Calculations on rhombohedral CrTiCN (No. 160) with revPBE yield a net magnetic moment μ of 0.6 μB per atom.